MgNbCo2 [Fm-3m], (110) surface, 6.3 Å film by r2SCAN+rVV10 -> surface energy 2.39 J m-2
scheelite-type YVO₄(101), 9.1-Å-thick slab by PET-OMat-S (machine-learned potential) -> surface energy 0.86 J m-2